Computed values

Q: What does HSE06 give for a (101) slab of orthorhombic YAsTe (#62) (terminated by YTe over Te, from the bulk band edges)?
A: The VBM depth below vacuum is 4.3 eV.

Task: estimate the r2SCAN with HSE06 band edges result for $\mathrm{Mg_{Al}}$ in monoclinic Cu$_2$Al$_2$SeS$_3$ (#5).
Answer: (0/1-) defect level above the top of the valence band 0.09 eV and (0/1-) defect level below the bottom of the conduction band 2.76 eV

Q: What does r2SCAN with HSE06 band edges give for $\mathrm{S_{As}}$ in triclinic PtSi$_3$As$_2$ (#1) (site 1a at 0.94 0.56 0.59, in the growth that favours it most) (remark: further charges may be stable)?
A: The formation energy in the +1 charge state with the Fermi level at the valence band maximum is 0.28 eV and the formation energy in the 0 charge state with the Fermi level at the valence band maximum is 1.03 eV.

Q: What does HSE06 give for a (110) slab of cubic MgCr$_2$O$_4$ (#227) (terminated by a half layer of O over a half layer of Cr, a half layer of O and MgCrO$_2$, from the bulk band edges)?
A: The EA is 2.0 eV.

Q: What does r²SCAN give for a self-trapped electron in PtSnTe (Pca21) (remark: no self-trapped carrier was found)?
A: The trapping energy is 0.00 eV.

Q: What does r²SCAN give for orthorhombic Ca$_3$MnN$_3$ (#63)?
A: The mean atomic volume is 15 Å³/atom.

Q: What does r2SCAN with HSE06 band edges give for $\mathrm{O_{i}}$ in triclinic ordered Hf$_{0.25}$Ti$_{0.75}$O$_2$ (#2)?
A: The N$_{unpaired}$ (q = +2) is 0.00, the N$_{unpaired}$ (q = +1) is 1, the N$_{unpaired}$ (q = 0) is 0.00 and the N$_{unpaired}$ (q = -2) is 0.00.

Task: estimate the CCSD(T) embedded in RPA+ result for sulfur interstitial migration in GaP (zinc-blende, q=0).
Answer: migration energy barrier for 3D percolation 0.99 eV

Q: What does r2SCAN with HSE06 band edges give for $\mathrm{F_{Se}}$ in monoclinic Cu$_2$GaAlSe$_2$S$_2$ (#5) (remark: further charges may be stable)?
A: The (1+/1-) defect level above the top of the valence band is 1.09 eV and the (1+/1-) defect level below the bottom of the conduction band is 1.08 eV.

Q: What does HSE06 give for P on Si's site next to a vacancy of Si in zinc-blende SiGe (F-43m) (an ordered alloy) (remark: P_Si–v_Si(-3) can rearrange into a lower defect; P_Si–v_Si can rearrange into a lower defect)?
A: The total magnetic moment in charge state -3 is 0 μB.

Q: What does r2SCAN+rVV10 give for a (110) slab of tetragonal Cu$_2$MgSnTe$_4$ (#82) (terminated by a half layer of Te over CuMg, from the bulk band edges)?
A: The EA is 5.1 eV.

Task: estimate the r2SCAN with HSE06 band edges result for $\mathrm{Se_{In}}$ in tetragonal Cu$_2$InBSe$_4$ (#82) (in the growth that favours it most).
Answer: formation energy (E$_F$ = E$_g$/2) 1.43 eV

Task: estimate the r²SCAN result for a chemically disordered alloy of CuIn0.375B0.625S2 (I-42d).
Answer: mean atomic volume 17 Å³/atom

Q: What does r2SCAN with HSE06 band edges give for $\mathrm{V_{P}}$ in tetragonal Zn$_2$GeSiP$_4$ (#82)?
A: The N$_{unpaired}$ (q = +1) is 0.00, the N$_{unpaired}$ (q = 0) is 1 and the N$_{unpaired}$ (q = -1) is 0.00.

Q: What does PBE0 give for the $\mathrm{S_{O}}$–$\mathrm{C_{O}}$ pair in m-HfO$_2$ (remark: C_O–S_O(+6) may not be converged; C_O–S_O(+4) may not be converged; a level of C_O–S_O may be missing)?
A: The (6+/4+) defect level above the top of the valence band is 2.64 eV.

Q: What does r2SCAN with HSE06 band edges give for O on N's site in beta-Si3N4 (P63/m) (site 2c at 1/3 2/3 0.25)?
A: The E$_{ZPL}$ (hole capture, initial charge -1) is 3.87 eV, the relaxation energy E$_{rel}$ (hole capture, initial charge -1) is 1.07 eV, the average phonon energy ⟨ħω⟩ for hole trapping at a defect of charge -1 is 75 meV, the lower limit of the Huang-Rhys parameter for hole capture at q = -1 is 14.2, the classical activation barrier to radiationless hole capture at a centre of charge -1 is 1.84 eV and the luminescence band maximum for radiative capture of a hole by the defect with charge -1 is 2.80 eV.